r2SCAN+rVV10 gives the (001) surface of FePTe (space group P21/c) (13.7 Å film) a surface energy σ of 1.4 J/m^2.

DFT-PBEsol gives the (10-10) Br3 Cs1 Mn1 surface (space group #194) (film 6.5 angstroms in thickness) (remark: not the ground state) a surface energy σ of 0.1 J/m^2.

HSEsol predicts that the (110) Cu1 Ge1 Hf2 surface (space group #11) (film 9.0 angstroms in thickness) (remark: doubtful: it includes the strain energy of another functional's geometry) has a surface energy σ of 2.4 J/m^2.

PET-OMat-S (machine-learned potential) gives the (010) surface of Ga2AlPAs2 (space group Imm2) (7.9 Å film) a surface energy σ of 0.7 J/m^2.

DFT-HSE06 gives the (110) ordered Cs0.2Rb0.8Br surface (space group #139) (film 3.5 angstroms in thickness) a surface energy σ of 0.1 J/m^2.

MEAM (force field) predicts that the (101) Ca3 Mg4 surface (space group #139) (film 11.1 angstroms in thickness) has a surface energy σ of 0.6 J/m^2.

DFT-PBEsol gives the (100) surface of CrCo5 (space group C2/m) (3.7 Å film) (remark: doubtful) a surface energy σ of 3.1 J/m^2.

MACE-MPA-0+D3(BJ) (machine-learned potential) predicts that the (10-10) Ga1 O3 Si1 surface (space group #162) (film 8.1 angstroms in thickness) has a surface energy σ of 1.3 J/m^2.